Calculated properties

## palladium thiophosphate (P$\bar{3}$m1), two-dimensional crystal, 1 layer thick
PET-OMat-S+D3(BJ) (machine-learned potential) results
formation energy: -0.27 eV/atom

## PtPdNi$_2$SiGe$_3$ (Pm)
DFT (LDA) results
remark: doubtful: it includes the strain energy of another functional's geometry
formation energy: -0.48 eV/atom

## Y$_2$CSe (R$\bar{3}$m)
DFT-PBEsol results
formation energy: -1.24 eV/atom

## AgTlI$_2$ (I4/mcm)
PET-OMAD-S (machine-learned potential) results
formation energy: -0.51 eV/atom

## HfNbC$_2$ (Pmmn)
DFT (LDA) results
remark: doubtful: it includes the strain energy of another functional's geometry
formation energy: -0.83 eV/atom

## ordered Hf$_{0.5}$Zr$_{0.5}$N (C2/m)
PET-OMat-S (machine-learned potential) results
formation energy: -1.77 eV/atom

## PbSn$_3$O$_4$ (Pmm2)
MACE-MPA-0+D3(BJ) (machine-learned potential) results
formation energy: -1.45 eV/atom

## Zr$_4$Se$_4$Te$_3$S, two-dimensional crystal
DFT-PBEsol results
formation energy: -1.17 eV/atom